DFT results

* Ir2AlGa (space group Fm-3m), on the lattice of Ir2ZnGa: DFT-PBEsol electron-phonon coupling constant λ 0.164, electrons' mean free path at 300 K 34.87 nm